DFT results

RbNa2Bi (Pmmn, No. 59) | r2SCAN+rVV10 | volume: 37.2 Å³ per atom
Nb3Al2C (P4_132, No. 213) | r2SCAN, from the Fermi surface | mean plasma frequency: 2.13 eV
ZrBeP2 (P3m1) | r2SCAN | density: 3.88 g/cm³ | energy above competing phases: 148 meV/atom | cohesive energy: 4.87 eV/atom | states at Fermi level: 0.13 per eV per atom
O3-type sodium chromite | r2SCAN+U | volume: 10.2 Å³ per atom